First-principles data

| Compound | Symmetry | Method | Result |
|---|---|---|---|
| Pd2PtGa | P4/mbm, tetragonal | DFT (r2SCAN) | first-neighbor distance r(Pd–Ga) 2.52 Å; first-neighbor distance r(Pt–Ga) 2.70 Å |
| FeGaGe | Fddd, orthorhombic | DFT (r2SCAN) | electric field gradient (EFG) Vzz at germanium nuclei -9.96 ×10²¹ V/m²; (Vxx − Vyy)/Vzz at the Ge site 0.02; Ge NQCC (absolute value) 47.2 MHz; highest Ge NQR frequency 7.86 MHz |
| C12H16N2O6S2 | P2_1/c, monoclinic | r²SCAN+rVV10 | average partial charge on carbon by Bader partitioning 0.01 e; average partial charge on hydrogen by Bader partitioning 0.25 e; average partial charge on oxygen by Bader partitioning -1.41 e; average partial charge on nitrogen by Bader partitioning -1.16 e; average partial charge on sulfur by Bader partitioning 3.37 e |
| YScIr | P-62m, hexagonal | DFT (r2SCAN) | bandgap calculated with spin–orbit coupling (SOC) 0.00 eV |